Simulation summary

With GGA-PBEsol, we obtain for rubidium strontium antimonide (RbSrSb) in P4/nmm (remark: doubtful) a directional harmonic mean hole mass ⟨1/mh*⟩⁻¹ of 0.888 m_0.
With GGA-PBEsol, we obtain for FrRbCu2Te2 in Cm a directional harmonic mean hole mass ⟨1/mh*⟩⁻¹ of 0.401 m_0, a Voigt–Reuss–Hill shear modulus of 8.95 GPa, a polycrystalline Young's modulus (Hill) of 23.56 GPa, a Voigt-Reuss-Hill Poisson ratio ν_VRH of 0.316 and a vL (polycrystal) of 2.406 km s⁻¹.
With BLYP, we obtain for Zn2CdSSe2 in I-4m2 a directional harmonic mean hole mass ⟨1/mh*⟩⁻¹ of 0.242 m_0.
Calculations on strontium calcium magnesium oxide (SrCa4MgO6) in C2/m with GGA-PBEsol yield a directional harmonic mean hole mass ⟨1/mh*⟩⁻¹ of 0.832 m_0 and a ΔE_mix vs. C2/m SrCa5O6 and C2/m SrMg5O6 of 33.20 meV per atom.
Calculations on HgCd4S3Se2 in Imm2 with DFT-LDA yield a directional harmonic mean hole mass ⟨1/mh*⟩⁻¹ of 0.135 m_0.
With r²SCAN, we obtain for Sn2Si5 in C2/m (remark: doubtful: the gap is so narrow that the bands may be inverted) a directional harmonic mean hole mass ⟨1/mh*⟩⁻¹ of 0.174 m_0.
With r2SCAN-L, we obtain for ZnCd2SeTe2 in Cm a directional harmonic mean hole mass ⟨1/mh*⟩⁻¹ of 0.227 m_0.
With optB86b-vdW, we obtain for V2MnBr6 in C2/m (remark: not the ground state; doubtful: the gap is so narrow that the bands may be inverted) a directional harmonic mean hole mass ⟨1/mh*⟩⁻¹ of 5.145 m_0.
With r²SCAN, we obtain for Ca5Ba4Se3Te6 in C2 a directional harmonic mean hole mass ⟨1/mh*⟩⁻¹ of 0.441 m_0 and a ΔE_mix vs. P-3m1 Ca3SeTe2 and P-3m1 Ba3SeTe2 of 53.08 meV per atom.
Calculations on HgCu2SiS4 in I-42m with r²SCAN yield a directional harmonic mean hole mass ⟨1/mh*⟩⁻¹ of 0.464 m_0.
With v2-sregTM, we obtain for AuKSeS in I4/m a directional harmonic mean hole mass ⟨1/mh*⟩⁻¹ of 2.054 m_0.
With r2SCAN+D3(BJ), we obtain for indium gallium telluride (InGa3Te10) in Cm (remark: doubtful) a directional harmonic mean hole mass ⟨1/mh*⟩⁻¹ of 0.429 m_0.